{"compound": "Co at the Σ9 (221)[1-10] symmetric tilt grain boundary in fcc Ir", "system": "substituting for Ir, 4.51 solute atoms per nm²", "method": "r2SCAN meta-GGA", "minimum Co-Ir distance [angstrom]": 2.61, "smallest distance between two Co atoms [angstrom]": 2.72, "Bader charge of the Co solute [e]": 0.60, "solute-induced expansion normal to the boundary (relative to the clean boundary) [angstrom]": -0.06, "μ(Co solute) [μB]": 2.05}